Calculated properties

- Cs2BrCl [P4/mmm, #123]: DFT-PBEsol D_calc 4.392 g/cm³, ⟨dNN⟩ 3.604 Å, mean nearest-neighbour (NN) distance of chlorine for a coordination number of 8 3.604 Å, mean nearest-neighbour (NN) distance of bromine for a coordination number of 8 3.604 Å
- BaSrO2 [R-3m]: rigid-ion Morse (force field) mean atomic volume 18.8 Å³/atom
- Na2TaNbO6 [R-3, #148], (11-20)-oriented surface, t_film = 8.3 Å: DFT-PBE γ_surf 1.01 J/m2
- Bi3Sb3SeTe8 [P1, #1], neutral antimony antisite on the bismuth site (SbBi) (site 2 of 3), 30-atom simulation cell, with respect to the elemental phases: PBE+D3 (remark: doubtful: it includes the strain energy of another functional's geometry) E_form 0.25 eV
- VN (vanadium nitride) [P6_3/mmc, #194], (10-10)-oriented surface, t_film = 9.5 Å: RPBE γ_surf 1.96 J/m2
- Al5BN4P2 [P3m1], As substituting for P (3-fold site), 1 in 8: DFT (LDA) cell length a 3.176 Å, unit-cell edge length c 16.27 Å, average bond length at the dopant site (3 nearest neighbors) 2.062 Å, change in average atomic volume 0.883 %
- Pb2CdI6 [P3m1], Ga substituting for Pb (site 1 of 2), 1 in 8: DFT (LDA) (remark: doubtful) total spin magnetic moment of the cell 0.494 Bohr magnetons, largest on-site spin moment 0.131 Bohr magnetons
- AuCdSn2 [P-3m1, #164], lead-on-cadmium substitution (PbCd), substituted fraction x = 1/9: r²SCAN+rVV10 (remark: doubtful: it includes the strain energy of another functional's geometry) substitutional energy 0.23 eV